Calculated properties

Calculations on Sr4SbBiO in I4mm with LAK (remark: doubtful: it includes the strain energy of another functional's geometry) yield a formation energy per atom of -1.6 eV atom⁻¹.
With MACE-MPA-0 (machine-learned potential), we obtain for ordered Si0.125Ge0.875 in P-4m2 a formation energy per atom of 0.0 eV atom⁻¹.
With r2SCAN meta-GGA, we obtain for Si2CSn in Fmm2 a formation energy per atom of 0.4 eV atom⁻¹.
With SG4, we obtain for Cd2Si2PSb2As in C2 a formation energy per atom of 0.0 eV atom⁻¹.